First-principles data

When InGa6P7 (space group R3m) (under biaxial strain of +2% in the (0001) plane, other dimensions fixed) is calculated with HSE06 (remark: without LO-TO splitting), the highest Γ-point phonon frequency is 385 cm⁻¹.